Simulation summary

crystal, symmetry, case, theory, surface energy per unit area [J/m²]
Li₁₀Au₃Zn₄GaAl₂As₁₀, "C222, orthorhombic", (131) face, DFT-r2SCAN, 0.55